{"compound": "trigonal In4Bi", "space_group": "P-3m1", "method": "OFR2", "reflectance R at λ = 589 nm [%]": 86.38, "real part of the complex refractive index at 589 nm": 1.566, "extinction coefficient k at 589 nm": 6.279, "real part of the complex refractive index at 193 nm": 0.150, "extinction coefficient k at 193 nm": 1.885}